The initial uptake of (benzene)(1,3-cyclohexadiene)ruthenium after the inhibitor acetylacetone (enol) (100 Pa; a full layer wherever it stays) on bare Ru(0001) versus methylated amorphous SiO2 (a model of SiOCH), with 2.8 Si-CH3 and 1.4 OH per nm² (at 10 Pa precursor) was studied in transition-state theory on optB88-vdW//r²SCAN+rVV10 (no better than guessing on published processes) (remark: r2SCAN+rVV10 missed its lab check on sticking probabilities; first steps on ideal surfaces, not a film's selectivity; one patch of a glass that a learned potential made; the limits are for a further step that takes 1 s or no time; the slab may have a lower form; this approach missed its lab check on selectivity; uptake on Ru(0001) may be too high; uptake on SiOCH may be too low), where its lower limit of log10 of the uptake rate on Ru(0001) over that on SiOCH (150 °C) equals 2.3, its lower limit of log10 of the uptake rate on Ru(0001) over that on SiOCH (250 °C) equals 2.1, its lower limit of log10 of the uptake rate on Ru(0001) over that on SiOCH (350 °C) equals 2.0, its upper limit of log10 of the uptake rate on Ru(0001) over that on SiOCH (150 °C) equals 5.1, its upper limit of log10 of the uptake rate on Ru(0001) over that on SiOCH (250 °C) equals 6.9 and its upper limit of log10 of the uptake rate on Ru(0001) over that on SiOCH (350 °C) equals 8.1.